Calculated properties

According to DFT-r2SCAN, Cd2PtSn (space group Cmc2_1, #36) (uniaxial [001] strain of +0.5%) has a distance from Cd to its farthest first-shell neighbor of 3.568 Å and an avg. transverse strain ε_T of -0.197 %.